Zr2TiPd4As4 (space group Pm) was studied in r2SCAN+SOC (remark: The undoped crystal's own electrons and holes change the coefficient by 10 μV/K or more up to 10²⁰ per cm³ at 300 K, up to 10²¹ at 600 K and up to 10²¹ at 900 K, and the second set's often at heavier doping and lower temperature too. Those values, of which some even have their sign reversed, hang on the overlap, and on giving electrons and holes the same relaxation time. r2SCAN can close a real gap. HSE06 gives these bands no gap), where its intrinsic carrier concentration at room temperature equals 3.8e+20 per cm³, its intrinsic carrier concentration at 600 K equals 4.8e+20 per cm³ and its intrinsic carrier concentration at 900 K equals 6.4e+20 per cm³. Within HSE06+SOC, Ca2GaGeP (space group P21/m) is found to have an intrinsic carrier concentration at room temperature of 2.3e+16 per cm³, an intrinsic carrier concentration at 600 K of 1.9e+18 per cm³ and an intrinsic carrier concentration at 900 K of 1.1e+19 per cm³. SrIn (space group Fdd2) was studied in r2SCAN+SOC (remark: The undoped crystal's own electrons and holes change the coefficient by 10 μV/K or more up to 10²⁰ per cm³ at 300 K, up to 10²¹ at 600 K and up to 10²¹ at 900 K, and the second set's often at heavier doping and lower temperature too. Those values, of which some even have their sign reversed, hang on the overlap, and on giving electrons and holes the same relaxation time. r2SCAN can close a real gap. HSE06 gives these bands no gap), where its intrinsic carrier concentration at room temperature equals 1.5e+20 per cm³, its intrinsic carrier concentration at 600 K equals 2.4e+20 per cm³ and its intrinsic carrier concentration at 900 K equals 3.7e+20 per cm³. Within r2SCAN+SOC, Mg3In2Se6 (space group R3) is found to have an intrinsic carrier concentration at 900 K of 4.9e+15 per cm³. Na2Cu4S3 (space group C2/m) was studied in r2SCAN+SOC (remark: The undoped crystal's own electrons and holes change the coefficient by 10 μV/K or more up to 10¹⁹ per cm³ at 300 K, up to 10²⁰ at 600 K and up to 10²⁰ at 900 K, and the second set's often at heavier doping and lower temperature too. Those values hang on the gap, and on giving electrons and holes the same relaxation time. r2SCAN usually makes a gap too narrow. HSE06 gives these bands a gap of 0.78 eV), where its intrinsic carrier concentration at room temperature equals 1.2e+18 per cm³, its intrinsic carrier concentration at 600 K equals 1.4e+19 per cm³ and its intrinsic carrier concentration at 900 K equals 4.5e+19 per cm³. Mg5Pd10Si16 (space group F-43m) was studied in HSE06+SOC, where its intrinsic carrier concentration at room temperature equals 3.7e+20 per cm³, its intrinsic carrier concentration at 600 K equals 5.3e+20 per cm³ and its intrinsic carrier concentration at 900 K equals 7.3e+20 per cm³. AgZn2GaO4 (space group I-42m) was studied in HSE06+SOC, where its intrinsic carrier concentration at 900 K equals 7e+15 per cm³. Cu2In2Se3S (space group C2) was studied in HSE06+SOC, where its intrinsic carrier concentration at 600 K equals 4.2e+15 per cm³ and its intrinsic carrier concentration at 900 K equals 1.4e+17 per cm³. Within r2SCAN+SOC, SrCa4Te5 (space group I4/mmm) is found to have an intrinsic carrier concentration at 900 K of 2.1e+15 per cm³. PdSe6Br2 (space group P-1) was studied in HSE06+SOC, where its intrinsic carrier concentration at 900 K equals 1.8e+16 per cm³. Tl2PbZrS4 (space group C2/c) was studied in HSE06+SOC, where its intrinsic carrier concentration at 600 K equals 1.6e+14 per cm³ and its intrinsic carrier concentration at 900 K equals 1.6e+16 per cm³. YSbSe3 (space group P21/m) was studied in r2SCAN+SOC (remark: The undoped crystal's own electrons and holes change the coefficient by 10 μV/K or more up to 10¹⁸ per cm³ at 900 K, and the second set's often at heavier doping and lower temperature too. Those values hang on the gap, and on giving electrons and holes the same relaxation time. r2SCAN usually makes a gap too narrow. HSE06 gives these bands a gap of 1.27 eV), where its intrinsic carrier concentration at 600 K equals 4e+15 per cm³ and its intrinsic carrier concentration at 900 K equals 2e+17 per cm³.